First-principles data

DFT-PBEsol predicts that ZrTi2RuN4 (R3m) has an elastic stiffness constant C$_{33}$ of 328.8 GPa, an elastic stiffness constant C$_{44}$ of 177.8 GPa, a Poisson's ratio (Voigt–Reuss–Hill average) of 0.277, a polycrystalline longitudinal elastic wave velocity v$_{l}$ of 8.190 km/s, a S-wave velocity of the polycrystalline material of 4.546 km/s and an elastic Debye temperature θ$_{D}$ of 699.7 K. DFT-HSE06 predicts that SnCdCu$_{2}$SeS$_{3}$ (Cm, monoclinic) has a CBM effective mass of 0.14 mₑ.